When AgRa in Pm-3m is calculated with DFT-r2SCAN, the heat of formation is -0.1 eV atom⁻¹.

When HfO3Pb in P4mm is calculated with DFT-HSE06, the heat of formation is -2.6 eV atom⁻¹.

We ran DFT-r2SCAN on CaNNbO2 in Cc and found that its heat of formation is -2.5 eV atom⁻¹.

We ran DFT-HSE06 on ClCsHg in P4/nmm and found that its heat of formation is -1.3 eV atom⁻¹.

When ZnV2O6 in Pm is calculated with DFT-r2SCAN, the heat of formation is -2.3 eV atom⁻¹.

We ran DFT-HSE06 on CsO2Sb in C2/c and found that its heat of formation is -1.5 eV atom⁻¹.

When LiAl(CO3)2 in R-3 is calculated with r2SCAN+rVV10, the heat of formation is -2.1 eV atom⁻¹.

When K2SiF6 in P-3m1 is calculated with DFT-r2SCAN, the heat of formation is -3.4 eV atom⁻¹. In experiments on K2SiF6 (Fm-3m), the formation enthalpy is -2956 kJ/mol, or -3.4041 eV/atom (298 K).

When Ca5P3H in P63/mcm is calculated with DFT-HSE06, the heat of formation is -1.2 eV atom⁻¹.

We ran DFT-r2SCAN on H-LaBO3 in P21/m and found that its heat of formation is -3.3 eV atom⁻¹.

We ran DFT-r2SCAN on CaH6MoZr in F-43m (no spin) and found that its heat of formation is -0.4 eV atom⁻¹.

We ran HSE06+D3 on Bi2TeS2 in R3m and found that its heat of formation is -0.3 eV atom⁻¹.